Computed values

rhombohedral F2 Lu1 Se2 Y1 in R-3m, (11-20) slab, 8.1 Å thick film by HSE06 hybrid DFT -> electron affinity χ 2.66 eV